cubic calcium fluoride, lead substitutional on calcium, with the pure elements as reservoirs by rev-vdW-DF2 with HSE06 band edges (remark: not checked against measurements) → formation energy with Fermi level in mid gap 5.27 eV, most stable charge with Fermi level in mid gap 0.00 e
polar orthorhombic (Pca21) Hf0.5Zr0.5O2 with N on 3.12% of the anion sites and compensating vacancies on 1.56% of the O sites, (111) film at 0% biaxial strain, one quasi-random Hf16Zr16O61N2 cell, uniform polarization reversal with the polar and spacer layers swapping roles by GGA-PBEsol (remark: not checked against measurements) → switching barrier 62.6 meV per formula unit, energy of the reversed state relative to the start, with the dopants left in place 35.6 meV per formula unit, spontaneous polarization (half the charge switched along c) 51.8 μC/cm²
C-doped InAlP2 (P-4m2, 3.12% of In sites substituted, 3.4×10²⁰ cm⁻³), ordered alloy, periodic array of neutral dopants, at the undoped r2SCAN lattice, site symmetry m, no spin-orbit coupling by LAK on r²SCAN geometries (remark: not checked against measurements; another form is close in energy, and other methods may prefer it) → calculated mean energy of the lowest majority-spin impurity band in the gap (above the valence band edge) 0.40 eV, calculated bottom of the lowest majority-spin impurity band in the gap (above the valence band edge) 0.33 eV, calculated top of the lowest majority-spin impurity band in the gap (above the valence band edge) 0.44 eV, filling of the lowest majority-spin impurity band in the gap 100 %, share on C of the lowest majority-spin impurity band in the gap 31 %, share on C's neighbors of the lowest majority-spin impurity band in the gap 32 %
O vacancy in the interfacial region of orthorhombic HfO2(100) on amorphous SiO2, 0.4 Å into the orthorhombic HfO2 from interface 2, at a site bonded to 2 Hf by HSE06 (remark: one site in one model; this method missed its lab check; includes rebonding) → mass-weighted displacement ΔQ between the charge states (0/-2) 9.8 amu^½ Å